1. BaSrYTaO6 (space group I-4, no. 82): hybrid DFT (HSE06) volume 14.5 Å³/atom
2. Rb2PdO2 (space group Cmc2_1, no. 36): SevenNet-0 (machine-learned potential) volume 19.6 Å³/atom
3. In3Ga2As3PSb (space group Cm): DFT (r2SCAN) volume 26.9 Å³/atom
4. ZnCd3SSe2Te (space group Amm2): DFT (PBEsol) volume 27.0 Å³/atom